Computed values

Formula; Space group; Case; Functional; Remark; Result
1T-TiTe₂; -; sheet, 2-layer; PBE+D3(BJ); -; DOS near EF (about ±0.2 eV) 0.469 states/eV per atom
Ru₂Ir (1 0 0); Immm, #71; 8.1 Å thick; r2SCAN meta-GGA; -; DOS near EF (about ±0.2 eV) 1.305 states/eV per atom
B1 CdO (1 1 0); -; 6.6 Å thick; DFT (PBEsol); -; DOS near EF (about ±0.2 eV) 0.207 states/eV per atom
TiTaSi4; Amm2; -; DFT (PBE); -; DOS near EF (about ±0.2 eV) 0.434 states/eV per atom
PtTe; R-3m; sheet, 2 layers; DFT-LDA; -; DOS near EF (about ±0.2 eV) 0.473 states/eV per atom
MnSnGe (1 0 0); P4/nmm, #129; 8.6 Å thick; WC; not the ground state; "DOS near EF (about ±0.2 eV) 0.681 states/eV per atom; degree of spin polarisation around EF -11.04 %; maximum site-projected spin moment 2.903 μ_B"
SbP; Aem2, #39; -; PBE+D3(BJ); doubtful; DOS near EF (about ±0.2 eV) 0.092 states/eV per atom
bcc Fe (1 1 0); Im-3m, #229; 5.9 Å thick; DFT (PBE); -; "DOS near EF (about ±0.2 eV) 1.087 states/eV per atom; degree of spin polarisation around EF -27.44 %; maximum site-projected spin moment 2.579 μ_B"
ScSn₃ (0001); P6₃/mmc, #194; 5.6 Å thick; DFT (PBEsol); doubtful; DOS near EF (about ±0.2 eV) 0.528 states/eV per atom
MoSiC₂; P3m1, #156; -; r2SCAN meta-GGA; doubtful; DOS near EF (about ±0.2 eV) 0.258 states/eV per atom
Hf2Te3S3; Pm; sheet, 3 layers; DFT-LDA; -; DOS near EF (about ±0.2 eV) 0.192 states/eV per atom
rock-salt ScC; Fm-3m; -; r2SCAN meta-GGA; -; "DOS near EF (about ±0.2 eV) 0.677 states/eV per atom; ⟨vF⟩ 5.936 10⁵ m/s"
Zr2InC MAX phase; P63/mmc; -; DFT (PBE); -; DOS near EF (about ±0.2 eV) 0.278 states/eV per atom
B2 CoAl (1 1 0); -; 6.0 Å thick; DFT (PBEsol); -; DOS near EF (about ±0.2 eV) 0.861 states/eV per atom
tetragonal WSi₂ (0 0 1); -; 11.7 Å thick; rev-vdW-DF2; -; DOS near EF (about ±0.2 eV) 0.496 states/eV per atom
MoReS₄; Cm, #8; sheet, thickness 1 layer; optB88-vdW; -; DOS near EF (about ±0.2 eV) 0.559 states/eV per atom